Computed values

rev-vdW-DF2 gives Br/Al3Ti(110) (adatom, Al-terminated surface, preadsorbed Al(CH3) at 5.7 nm⁻²) (surface cell area 1.4 nm²) (remark: an adsorbed state may be short-lived; the layer has a lower arrangement that the search missed; the search may have missed a lower arrangement of the layer) a d(Br_ads–Al_surf), shortest of 2.54 Å.